First-principles data

With MS2, we obtain for Al3InSb3N (R3m) (remark: doubtful: it includes the strain energy of another functional's geometry) a mixing enthalpy with respect to P-43m In<sub>4</sub>Sb<sub>3</sub>N and P-43m Al<sub>4</sub>Sb<sub>3</sub>N of -11.66 meV/atom.